Computed values

At the r²SCAN+DMFT at 600 K with a fixed double counting level, DyMnB4 [Pbam, orthorhombic] (double counting: fixed, bands: r2scan, kelvin: 600) (remark: with mostly assumed scattering) shows a κ_el (DMFT, PM phase, T = 600 K) of 6.9 W m⁻¹ K⁻¹.